a free-standing (011) film of 8 cation layers cut from polar orthorhombic (Pca21) Hf0.5Zr0.5O2 (polar axis c, Hf and Zr in alternate planes, 1×2 cell, with 3 × (F⁻ added on the positive face and O replaced by F on the negative face) per 75 Å² cell) was studied in r2SCAN+rVV10 (remark: not checked against measurements; includes the effect of the field from its faces' net charge; it may have no barrier to the lower form; only metastable), where its energy relative to the most stable structure found for this film equals 9 meV per cation.